Simulation summary

Within HSE06, cubic ScMnRuH<sub>6</sub> (space group F-43m, #216) is found to have a calculated energy gap of 0.00 eV.

Sr2VMoO6 (space group Fmm2) was studied in HSE06, where its calculated energy gap equals 1.11 eV.

tetragonal Rh<sub>2</sub>PdGe<sub>2</sub> (space group P4/mbm, #127) was studied in HSE06, where its calculated energy gap equals 0.00 eV.

Within r2SCAN, tetragonal Zn<sub>5</sub>Al<sub>2</sub>S<sub>8</sub> (space group I-4m2, #119) is found to have a calculated energy gap of 2.95 eV.

Within HSE06, orthorhombic NiRhVS<sub>4</sub> (space group Imma, #74) is found to have a calculated energy gap of 0.67 eV.

monoclinic RbBiCrI<sub>6</sub> (space group C2, #5) was studied in HSE06, where its calculated energy gap equals 2.50 eV.

Within HSE06, monoclinic Tl<sub>2</sub>LaPrS<sub>4</sub> (space group P2/m, #10) (remark: 4f levels left out) is found to have a calculated energy gap of 2.33 eV.

Within HSE06, Mg2ZnWN4 (space group I-42m) is found to have a calculated energy gap of 3.21 eV.